Computed values

- hexagonal niobium disilicide (NbSi₂) (space group P6₂22), hop of a host Si atom into an adjacent Si vacancy, 2.56 Å jump with fractional vector 0.32, 0.16, 0.33: r²SCAN + a wind-force scattering model (remark: this method missed its lab check; its sign is often wrong in transition metals) wind effective valence times resistivity, K, with the current parallel to the atomic jump (negative sign for a wind force along the electron flow) -87 μΩ-cm, wind effective valence multiplied by resistivity, K, for current flow parallel to c (negative sign for a wind force along the electron flow) -62 μΩ-cm, electron-wind parameter K, effective wind charge number multiplied by resistivity, current in the basal plane perpendicular to c (negative sign: push along the electron flow) -159 μΩ-cm
- hexagonal elemental ruthenium (Ru) (space group P6₃/mmc), hop of a host Ru atom into an adjacent Ru vacancy, 2.7 Å jump with fractional vector 1, 1, 0: r²SCAN + a wind-force scattering model (remark: this method missed its lab check; its sign is often wrong in transition metals) wind effective valence times resistivity, K, with the current parallel to the atomic jump (negative sign for a wind force along the electron flow) 128 μΩ-cm
- cubic iridium (Ir) (space group Fm3̄m), Ag solute–vacancy exchange jump into a neighboring Ir site, 2.72 Å jump with fractional vector 0, 0.5, 0.5: RPBE + a wind-force scattering model (remark: the same calculation in r2SCAN missed its lab check; the calculated sign isn't robust; its sign is often wrong in transition metals) wind effective valence times resistivity, K, with the current parallel to the atomic jump (negative sign for a wind force along the electron flow) 0.000 μΩ-cm
- cubic wolfram (W) (space group Im3̄m), Ru solute–vacancy exchange jump into a neighboring W site, 2.74 Å jump with fractional vector 0.5, 0.5, 0.5: r²SCAN + a wind-force scattering model (remark: this method missed its lab check; its sign is often wrong in transition metals) wind effective valence times resistivity, K, with the current parallel to the atomic jump (negative sign for a wind force along the electron flow) -356 μΩ-cm
- tetragonal diplatinum silicide (Pt₂Si) (space group I4/mmm), hop of a host Si atom into an adjacent Si vacancy, 4.08 Å jump with fractional vector -0.5, 0.5, -0.5: RPBE + a wind-force scattering model (remark: the same calculation in r2SCAN missed its lab check; the calculated sign isn't robust; its sign is often wrong in transition metals; the jump passes through an intermediate minimum) wind effective valence times resistivity, K, with the current parallel to the atomic jump (negative sign for a wind force along the electron flow) 12 μΩ-cm
- orthorhombic rhodium monosilicide (RhSi) (space group Pnma), hop of a host Si atom into an adjacent Si vacancy, 3.71 Å jump with fractional vector -0.5, 0, -0.39: PBEsol + a wind-force scattering model (remark: the same calculation in r2SCAN missed its lab check; may be far off, as the crystal has few carriers; the calculated sign isn't robust; its sign is often wrong in transition metals) wind effective valence times resistivity, K, with the current parallel to the atomic jump (negative sign for a wind force along the electron flow) -96 μΩ-cm
- Ta (space group Im-3m), jump of one solute Ir atom into a neighboring Ta vacancy, 2.86 Å jump with fractional vector 0.5, 0.5, 0.5: PBEsol + a wind-force scattering model (remark: the same calculation in r2SCAN missed its lab check; its sign is often wrong in transition metals) wind effective valence times resistivity, K, with the current parallel to the atomic jump (negative sign for a wind force along the electron flow) 69 μΩ-cm
- PdSi (space group Pnma), jump of one host Si atom into a neighboring Si vacancy, 3.61 Å jump with fractional vector 0.15, -0.5, -0.5: r²SCAN + a wind-force scattering model (remark: this method missed its lab check; its sign is often wrong in transition metals) wind effective valence times resistivity, K, with the current parallel to the atomic jump (negative sign for a wind force along the electron flow) -127 μΩ-cm, electron-wind coefficient K = Z*_wind ρ for current along b (negative for a push along the electron flow) -272 μΩ-cm, wind effective valence multiplied by resistivity, K, for current flow parallel to c (negative sign for a wind force along the electron flow) -73 μΩ-cm